Simulation summary

Q: What does GGA-PBEsol give for Cs2MgMnAg2S4 (space group C222)?
A: The volume is 25.7 Å³ per atom.

Q: What does HSE06 hybrid DFT give for PdCuSn4 (space group P4/mmm)?
A: The volume is 22.5 Å³ per atom.

Q: What does MACE-MPA-0+D3(BJ) (machine-learned potential) give for ZnLa2MnO6 (space group R-3)?
A: The volume is 12.0 Å³ per atom.

Task: estimate the GGA-PBEsol result for NpAsS (space group P4/nmm) ((001) biaxial strain, ε = +1%).
Answer: volume 19.4 Å³ per atom